First-principles data

## ZrVC2 in P4/mmm, #123, +1.5% equibiaxial strain in (001)
r2SCAN meta-GGA results
Fermi-level density of states: 0.489 states/eV per atom
average band velocity magnitude at E_F: 4.082 10⁵ m/s
energy relative to the unstrained structure: 8.210 meV/atom
average in-plane stress (tensile positive): 7.862 GPa

## CuPt-ordered In0.5Ga0.5Sb in R3m, #160
PBE+D3 results
remark: without LO-TO splitting
maximum zone-center phonon frequency (no LO-TO splitting): 209 cm-1

## ordered HfTa1.5Nb0.5C3 in Pm, #6, -1% equibiaxial strain in (001)
DFT (PBEsol) results
V/N: 11.2 A^3/atom

## Al2NP in P-4m2, #115, +2.4% equibiaxial strain in (110)
DFT (PBEsol) results
remark: doubtful
electronic density of states near the Fermi level (within about 0.2 eV): 0.112 states/eV per atom